Crystal	Space group	Case	Theory	Electron affinity [eV]
KScS<sub>2</sub>	No. 166	(11-20)-oriented surface, 9.5 Å thick film	DFT-LDA	3.04
Y2GeCl2	R-3m	sheet, 3 layers	r2SCAN+D3(BJ)	4.08
OsTe2	Pnnm	(010) surface, 6.4 Å film	DFT (r2SCAN)	4.77
InSiS<sub>3</sub>	No. 162	sheet, layer number N = 1	HSE12s	4.01
ZrGeSSe<sub>3</sub>	No. 36	sheet, layer number N = 1	r2SCAN+D3(BJ)	4.05
MnAs2F12	-	sheet	LDA+U	6.03
Cd<sub>2</sub>ZnSe<sub>3</sub>	No. 44	(010)-oriented surface, 6.3 Å thick film	DFT (r2SCAN)	3.79
magnesium germanium nitride	No. 122	(110)-oriented surface, 10.0 Å thick film	DFT (PBEsol)	3.55
PbSnSTe	No. 8	(010)-oriented surface, 10.7 Å thick film	DFT (r2SCAN)	3.88
K<sub>2</sub>MnCl<sub>4</sub>Br<sub>2</sub>	No. 139	(101)-oriented surface, 17.0 Å thick film	vdW-DF-C09	5.25
CsHgBiF<sub>6</sub>	No. 149	(11-20)-oriented surface, 9.4 Å thick film	DFT-LDA	3.31
Rb<sub>3</sub>CoH<sub>6</sub>	No. 225	(110)-oriented surface, 6.0 Å thick film	DFT (r2SCAN)	0.92